| formula | system | functional | remark | activation barrier from the adsorbed state [eV] | saddle-point energy relative to the isolated reactants [eV] |
|---|---|---|---|---|---|
| methylated amorphous SiO$_{2}$ with 2.8 Si-CH$_{3}$/nm² and 1.4 OH/nm² (model of SiOCH) | reaction O-H* + Mo(NtBu)2(NMe2)2 → O-Mo(NtBu)2(NMe2)* + HNMe2 (Mo(NtBu)2(NMe2)2 = bis(tert-butylimido)bis(dimethylamido)molybdenum), 1.45 nm² cell | rev-vdW-DF2//r2SCAN+rVV10 | r2SCAN+rVV10 missed its lab check on barriers; one patch of a glass that a learned potential made; the slab may have a lower form | 0.18 | -0.78 |